## monoclinic Rb$_2$Al$_2$BiAsH$_2$ (space group Pm), uniaxially strained by -2.4% along [010], zero transverse strain
HSE results
calculated electronic band gap: 2.0 eV